First-principles data

HISS predicts that calcium incorporated on the strontium sublattice (Ca_Sr) (next to 4 Rh and 4 Si) in Rh₂Sr₂GeSi in P4mm, no. 99 (1 out of 8) has a density of states N(E) averaged over approximately EF ± 0.4 eV of 0.388 states/eV per atom.
DFT (PBEsol) predicts that AlAgS₂ in Pna2₁, no. 33 has a calculated largest spacing between adjacent energy levels near the Fermi level of 1.978 eV and a calculated E_LUMO − E_HOMO of 1.978 eV. Measurements on AlAgS2 (chalcopyrite, I-42d) find a band gap of 3.13 eV.